First-principles data

With DFT-PBE, we obtain for rhombohedral bismuth (sheared by +3% between the [0001] and [11-20] axes) a strain energy E_s of 0.813 meV atom⁻¹ and a stress in shear of 0.254 GPa.
With DFT-r2SCAN, we obtain for In2Ga2AlAs5 (Cm) (uniaxial strain ε = +1% along [001]) a strain energy E_s of 0.542 meV atom⁻¹ and a uniaxial tensile stress (negative in compression) of 0.717 GPa.